Formula & System & Theory & Remark & Result \\
\hline
Rh substituting for one Ni atom in the outermost layer of the ferromagnetic Ni(100) surface & - & RPBE on rescaled rev-vdW-DF2 geometries & the same calculation in rev-vdW-DF2 missed its lab check on pure metals & substitution energy (Rh taken from solid Rh, Ni returned to ferromagnetic solid Ni) 0.03 eV; segregation energy (from the like site 5.2 Å deep, negative if this site is favored) -0.05 eV \\
single Pd-for-Si substitution in the top atomic plane of the Si/Ti-terminated C54-TiSi$_2$(131) slab & lattice constants ordered a < b < c & BEEF-vdW on rescaled rev-vdW-DF2 geometries & the same calculation in rev-vdW-DF2 missed its lab check on pure metals & substitution energy (Pd taken from solid Pd, Si returned to solid Si) 0.19 eV; segregation energy (from the like site 4.6 Å deep, negative if this site is favored) -1.08 eV \\
Nb in place of one Mo atom 2.3 Å below the Mo/Si-terminated tetragonal MoSi2(110) surface & - & RPBE on rescaled rev-vdW-DF2 geometries & the same calculation in rev-vdW-DF2 missed its lab check on pure metals & substitution energy (Nb taken from solid Nb, Mo returned to solid Mo) 0.19 eV; segregation energy (from the like site 4.6 Å deep, negative if this site is favored) -0.01 eV \\
substitutional Ga replacing one N atom at a depth of 0.8 Å beneath the N-terminated ε-TaN(10-11) surface & Ga moves off-site on relaxation & RPBE on rescaled rev-vdW-DF2 geometries & the same calculation in rev-vdW-DF2 missed its lab check on pure metals & substitution energy (Ga taken from gaseous GaH3 minus 3/2 H2, N returned to gaseous NH3 minus 3/2 H2) -0.30 eV; segregation energy (from the like site 4.8 Å deep, negative if this site is favored) -5.68 eV \\